| formula | symmetry | case | theory | remark | result |
|---|---|---|---|---|---|
| Mg<sub>4</sub>ZrSnO<sub>8</sub> | P2/m, No. 10 | - | rev-vdW-DF2 | - | theoretical E<sub>gap</sub> 3.57 eV |
| Ge5SiN8 | R-3m | - | SevenNet-l3i5+D3(BJ) (machine-learned potential) | - | ΔH<sub>f</sub> -0.30 eV/atom |
| Cd<sub>3</sub>S<sub>2</sub>Se | I-4m2, No. 119 | - | PBE+D3(BJ) | doubtful: it includes the strain energy of another functional's geometry | ΔH<sub>f</sub> -0.64 eV/atom |
| BiGaO<sub>3</sub> | R-3c, No. 167 | - | SevenNet-l3i5 (machine-learned potential) | without LO-TO splitting | highest optical phonon frequency at Γ 645 cm-1 |
| MgZnO<sub>2</sub> | P4/mmm, No. 123 | -1.6% uniaxial strain parallel to [110] | GGA-PBE | without LO-TO splitting | highest optical phonon frequency at Γ 476 cm-1 |
| Pb<sub>2</sub>SSe | - | 2D form | HSE06@PBE | - | theoretical E<sub>gap</sub> 1.86 eV |
| InSbOF<sub>5</sub> | C2/m, No. 12 | under +2.25% shear between [001] and [010] | GGA-PBEsol | doubtful | directionally averaged hole effective mass (harmonic mean) 2.084 m0 |
| zinc-blende SnC | - | - | DFT-LDA | doubtful: it includes the strain energy of another functional's geometry | ΔH<sub>f</sub> 0.79 eV/atom |